Simulation summary

Within Boltzmann equation in PET-OMAD, on a structure that the potential relaxed and DFT didn't, PbCu2O2 [C2/c] (temperature: 300) is found to have a mean lattice thermal conductivity at 300 K by the Boltzmann equation in a learned potential of 1.48 W/(m K), a lattice thermal conductivity in its best direction at 300 K by the Boltzmann equation in a learned potential of 1.81 W/(m K), a lattice thermal conductivity in its worst direction at 300 K by the Boltzmann equation in a learned potential of 1.26 W/(m K), a ratio of the best direction's lattice thermal conductivity to the worst's at 300 K by the Boltzmann equation in a learned potential of 1.44, a mean lattice thermal conductivity with one isotope of each element at 300 K by the Boltzmann equation in a learned potential of 1.49 W/(m K) and a mean width of the phonons, as a share of their frequency, at 300 K by the Boltzmann equation in a learned potential of 4.05 %.
Within r2SCAN+rVV10, rhombohedral BiGaSe<sub>2</sub> [R-3m] is found to have a net magnetic moment of 0.0 μB per atom.
A (131) slab of monoclinic Ti<sub>2</sub>Nb<sub>3</sub>MoC<sub>6</sub> [C2/m] was studied in r²SCAN, where its work function equals 3.7 eV.
Within GGA-PBEsol, rhombohedral Ti<sub>2</sub>GaC [R-3m] is found to have a net magnetic moment of 0.0 μB per atom.
hexagonal Ti<sub>4</sub>Al<sub>7</sub>B<sub>24</sub> [P6mm] was studied in r²SCAN, where its volume equals 9 Å³ per atom.
tetragonal CuBO<sub>2</sub> [I-42d] (temperature: 300) was studied in Boltzmann equation in r2SCAN+U, where its mean lattice thermal conductivity in r2SCAN+U at 300 K equals 10.5 W/(m K), its lattice thermal conductivity in its worst direction at 300 K by the Boltzmann equation in r2SCAN+U equals 10.20 W/(m K), its ratio of the best direction's lattice thermal conductivity to the worst's at 300 K by the Boltzmann equation in r2SCAN+U equals 1.09, its mean width of the phonons, as a share of their frequency, at 300 K by the Boltzmann equation in r2SCAN+U equals 2.64 % and its share of the lattice thermal conductivity that is tunnelling between modes at 300 K by the Boltzmann equation in r2SCAN+U equals 4.95 %.
antimonselite (Sb<sub>2</sub>Se<sub>3</sub>) (carriers: electrons) was studied in HSE, where its electron mass in HSE06, in the lightest direction equals 0.17 mₑ, its electron mass in HSE06, in the heaviest direction equals 2.89 mₑ, its assured density-of-states mass of the electrons in HSE06 equals 0.97 mₑ, its complexity factor of the electrons in HSE06 equals 4.1, its assured complexity factor of the electrons in HSE06 equals 4.1 and its least vertical distance from the electrons' band to the next, near its edge, in HSE06 equals 0.00 eV.
Within HSE, hexagonal Ag<sub>2</sub>TiO<sub>3</sub> [P6<sub>3</sub>cm] (temperature: 300) is found to have a lattice thermal conductivity along c at 300 K by the Boltzmann equation in HSE06 of 2.24 W/(m K).
LiCu4B10C10N10I5 [Pm] was studied in r2SCAN+rVV10, where its net magnetic moment equals 0.0 μB per atom.
Within r²SCAN, TlFe3Te3 [P21/m] is found to have a formation energy of -0.1 eV per atom.
A (001) slab of tetragonal NaZn<sub>9</sub>Ga<sub>2</sub> [I4<sub>1</sub>/amd] was studied in r²SCAN, where its surface energy equals 0.8 J/m².
Within Meep, on r2SCAN with the gap of HSE06, rhombohedral Y<sub>2</sub>SnO<sub>2</sub>S<sub>2</sub> [R-3m] is found to have a wire-grid extinction ratio at 193 nm of 19.3 dB and a wire-grid transmittance at 193 nm of 32 %.
Within HSE, triclinic Cs<sub>8</sub>Hf<sub>5</sub>O<sub>2</sub>H<sub>2</sub>F<sub>30</sub> [P-1] is found to have a calculated band gap of 6.9 eV.
cubic LiTaOsSi [F-43m] (temperature: 300, mass of: Si, mass: 24.2) was studied in Boltzmann equation in r2SCAN, with Si's mass set to 24.2, where its mean lattice thermal conductivity at 300 K by the Boltzmann equation in r2SCAN, with one element's mass changed equals 29.61 W/(m K), its lattice thermal conductivity in its best direction at 300 K by the Boltzmann equation in r2SCAN, with one element's mass changed equals 29.61 W/(m K), its lattice thermal conductivity in its worst direction at 300 K by the Boltzmann equation in r2SCAN, with one element's mass changed equals 29.61 W/(m K), its ratio of the best direction's lattice thermal conductivity to the worst's at 300 K by the Boltzmann equation in r2SCAN, with one element's mass changed equals 1.00, its mean lattice thermal conductivity with one isotope of each element at 300 K by the Boltzmann equation in r2SCAN, with one element's mass changed equals 29.97 W/(m K) and its mean width of the phonons, as a share of their frequency, at 300 K by the Boltzmann equation in r2SCAN, with one element's mass changed equals 0.48 %.
orthorhombic Lu<sub>3</sub>SnSe<sub>2</sub> [Immm] was studied in r²SCAN, where its volume equals 25 Å³ per atom.
Within r²SCAN, Li2CuTaSe4 [P-42m] is found to have a shear modulus of 9 GPa and a Young's modulus of 21 GPa.